DFT results

With HSE03+SOC, we obtain for C49 HfGe2 (under uniaxial strain of -1% in the [001] direction) a density of states within about 0.2 eV of the Fermi level of 0.260 states/eV per atom.